Simulation summary

| formula | symmetry | system | functional | result |
|---|---|---|---|---|
| Ag₃Al₅ | Cm, no. 8 | - | optPBE-vdW | density of states within about 0.2 eV of the Fermi level 0.268 states/eV per atom |
| Ti2Nb3Ru5 | P4/mmm | at 10 GPa | r2SCAN meta-GGA | change in volume -3.751 % |